Simulation summary

rigid-ion Morse (force field) run on cobalt ferrite (space group Fd-3m, cubic), 20 GPa finished: volume = 9.4 Å³ per atom
GFN1-xTB (tight binding) run on Pb5SSe2Te2 (space group R3m, rhombohedral) finished: volume = 27.0 Å³ per atom
PET-OMat-S (machine-learned potential) run on C14 HfFe2 (space group P63/mmc), +1.5% uniaxial strain along [0001] finished: volume = 14.0 Å³ per atom
optB86b-vdW run on ScPb2PS6 (space group Fm-3m, cubic), 4 GPa finished: volume = 19.9 Å³ per atom